At the r2SCAN shifted to the HSE06 gap level, monoclinic Lu5Os2O12 (space group C2/m, no. 12) shows a 589 nm refractive index along an indicatrix axis inclined at 21° to b of 2.27, a n (λ = 589 nm, E at 3° to c) of 2.37 and an index of refraction at 26° to the a-axis for a wavelength of 589 nm of 2.50.

At the r2SCAN level, trigonal CsLu(SeO4)2 (space group P-3, no. 147) shows a shear elastic modulus of 14.0 GPa, a Young modulus of 32.5 GPa, a negative ratio of transverse to axial strain of 0.16, a mass density of 4.40 g/cm3, an incompressibility K of 16.0 GPa and a universal anisotropy index (5G_V/GR + KV/KR − 6) of 0.85.

At the r2SCAN level, orthorhombic Pd2Bi2Te (space group Cmc21, no. 36) shows an electric field gradient Vzz at Te of 18.2 ×10²¹ V/m² and a Te quadrupolar asymmetry parameter ηQ of 0.13.

According to r2SCAN, orthorhombic AuHfN (space group Pmmn, no. 59) has a per-atom electron population of the occupied Au(5d) states of 9.6, an occupied Au 5d band centre relative to EF of -5.25 eV, a per-atom electron population of the occupied Hf(5d) states of 2.2, an occupied Hf 5d band centre relative to EF of -4.92 eV, a per-atom electron population of the occupied N(2p) states of 4.1 and an occupied N 2p band centre relative to EF of -4.57 eV.

At the r2SCAN level, cubic Ba4CaPa3O12 (space group Im-3m, no. 229) shows a heat of formation of -3.50 eV/atom.

At the r2SCAN level, cubic MgRu4Sb12 (space group Im-3, no. 204) shows a heat of formation of -0.15 eV/atom.

According to r2SCAN, LaCoS3 (space group Pnma) has a B/G ratio of 1.92, a compressional wave velocity of 5.61 km s⁻¹, a transverse sound velocity of 3.11 km s⁻¹, an average sound speed v_avg of 3.47 km s⁻¹, a Debye temperature (ΘD) of 390 K and a theoretical minimum κL of 0.94 W/(m·K).

At the r2SCAN level, tetragonal Ca3Ga2O6 (space group I4/mmm, no. 139) shows an electron effective mass m* of 0.43 m0.

According to r2SCAN+U, monoclinic Pu4PI5 (space group C2/m, no. 12) has a density of states at the Fermi level of 0.87 per eV per atom.

At the r2SCAN+rVV10 level, monoclinic Fr2Gd6N2Te7 (space group C2/m, no. 12) shows a largest sphere-integrated spin magnetic moment of 6.92 Bohr magnetons.

At the r2SCAN level, monoclinic Cu2CdSiSe2S2 (space group C2, no. 5) shows a per-atom electron population of the occupied Cu(3d) states of 9.8, a copper 3d band centre (filled states only, valence band top at zero) of -1.69 eV, a per-atom electron population of the occupied Cd(4d) states of 10, a cadmium 4d band centre (filled states only, valence band top at zero) of -9.00 eV, a per-atom electron population of the occupied Si(3p) states of 2.2 and a per-atom electron population of the occupied Se(4p) states of 4.8.

According to r2SCAN+U, triclinic Ca2Mn(BO3)2 (space group P-1, no. 2) has an electric field gradient Vzz at Ca of -0.94 ×10²¹ V/m², a Ca quadrupolar asymmetry parameter ηQ of 0.88, an absolute value of eQV_zz/h at the calcium nucleus of 0.929 MHz, a position of the highest-frequency peak in the calcium NQR spectrum of 0.183 MHz, an electric field gradient Vzz at Mn of -3.06 ×10²¹ V/m² and a Mn quadrupolar asymmetry parameter ηQ of 0.43.